Calculated properties

r2SCAN+SOC run on hexagonal AuMg₅ (P6̄2m, No. 189) finished: E_form = -0.23 eV per atom